{"formula": "Pb2TiSnO6", "sg": "P4/mmm", "xc": "DFT-PBEsol", "remark": "doubtful", "electron effective mass [mₑ]": 0.71}
{"formula": "LiCuCrF6", "sg": "P4_2nm", "xc": "PBE+U", "total magnetic moment per atom [μB per atom]": 0.22}